Simulation summary

| Formula | Space group | Case | Functional | Remark | Result |
|---|---|---|---|---|---|
| Ni3Ge2 | R-3m | - | vdW-DF-cx | doubtful: it includes the strain energy of another functional's geometry | formation enthalpy -0.33 eV per atom |
| NaBa2Ni3O6 | Fmmm | neutral Ba vacancy (10-fold site), 24-atom cell | GGA-PBEsol | - | calculated maximum bandgap in the neighbourhood of the Fermi energy 0.968 eV; calculated ε(lowest unoccupied) − ε(highest occupied) 0.086 eV |
| Ni2SnSb | P-6m2 | (11-20) surface, 3.9 Å thick | HSE12s | - | E_vac − EF 4.68 eV |
| Au2Ag | Pnma | (100) surface, 8.7 Å thick | HSE | doubtful: it includes the strain energy of another functional's geometry | surface energy 1.02 J/m2 |
| titanium aluminide | Pmma | (010) surface, 5.8 Å thick | mBEEF | doubtful: it includes the strain energy of another functional's geometry | surface energy 1.67 J/m2 |
| hexagonal barium titanium oxide | - | As(O) center (site 1 of 2), 1/18 substitution | r²SCAN | - | a-axis length 5.780 Å; cell parameter along the c axis 14.39 Å; ⟨dNN⟩ (dopant site, 2-fold coordination) 2.618 Å; volume change per atom 5.067 % |
| LaZrAs | P4/nmm | (100) surface, 10.4 Å film | mBEEF | - | electronic density of states near the Fermi level (within about 0.2 eV) 0.951 states/eV per atom |
| In2Te | - | (100) film, about 9 Å thick, with Ag for the outermost In | r²SCAN | - | electronic density of states near the Fermi level (within about 0.2 eV) 0.455 states/eV per atom |
| yttrium trifluoride | P-3c1 | In(Y) center, 1/6 substitution | ωB97X | - | calculated maximum bandgap in the neighbourhood of the Fermi energy 12.62 eV; calculated ε(lowest unoccupied) − ε(highest occupied) 12.62 eV |
| Cs2SeCl6 | Fm-3m | neutral Se vacancy, 36-atom cell | HSE | - | calculated maximum bandgap in the neighbourhood of the Fermi energy 1.996 eV; calculated ε(lowest unoccupied) − ε(highest occupied) 1.996 eV |
| Mg2HgZnS4 | P3m1 | Tl substituting for Hg, 1 in 4 | r²SCAN | doubtful: the moment doesn't fit the electron count, so bands are partly filled on this k-mesh | total magnetization of the cell 0.778 μ_B; largest local magnetic moment (spin contribution) 0.166 μ_B |
| Zr3Pd4Sb4 | P1 | Vac(Pd)^{0} center (site 3 of 4), calculated in a cell of 33 atoms | DFT-LDA | - | electronic density of states near the Fermi level (within about 0.4 eV) 0.382 states/eV per atom |
| Ta8Zn | - | slab model of the (110) surface, ~14 Å thick, outermost Ta replaced by Ti | r²SCAN | - | electronic density of states near the Fermi level (within about 0.2 eV) 0.943 states/eV per atom; spin polarization ratio near the Fermi energy -6.06 %; largest local magnetic moment (spin contribution) 1.154 μ_B |
| K3NaZn2Sn2 | Pm | neutral H interstitial, 32-atom cell | GGA-PBEsol | doubtful | total magnetization of the cell 0.252 μ_B; largest local magnetic moment (spin contribution) 0.013 μ_B |
| Ba3AlN3 | P63/m | (0001) surface, 11.1 Å film | HISS | - | calculated minimum direct band gap 1.798 eV |
| CaSb2F12 | - | neutral F vacancy (site 5 of 6) in a sheet, 30-atom cell | GGA-PBEsol | doubtful | electron affinity (EA) 6.96 eV |
| MgCdSSe | Cm | - | AM05 | doubtful: it includes the strain energy of another functional's geometry | formation enthalpy -0.93 eV per atom |
| Ti4TaCo5 | P4/mmm | (101) surface, 11.4 Å thick | GGA-PBEsol | - | electronic density of states near the Fermi level (within about 0.2 eV) 0.939 states/eV per atom; spin polarization ratio near the Fermi energy 18.56 %; largest local magnetic moment (spin contribution) 0.718 μ_B |
| IrB3 | P63/mmc | - | TM | - | calculated bandgap 0.00 eV |
| Ca2MoN3 | P-1 | (001) surface, 11.8 Å thick | r²SCAN | - | electron affinity (EA) 2.76 eV |
| RbMgBi | P4/nmm | (100) surface, 7.4 Å thick | WC | - | IP 3.42 eV |
| Ag2ZnAlF7 | Imma | Hg(Ag) center (8-fold site), 1/8 substitution | mBEEF | - | total magnetization of the cell 1 μ_B; largest local magnetic moment (spin contribution) 0.515 μ_B |
| Sr2CaIr | Pnma | Co substituting for Ir, 1 in 8 | AM05 | doubtful: it includes the strain energy of another functional's geometry | energy of substitution 1.65 eV |
| Ba2Pd4GaSb3 | P-4m2 | - | GGA-PBEsol | - | electronic density of states near the Fermi level (within about 0.4 eV) 0.539 states/eV per atom |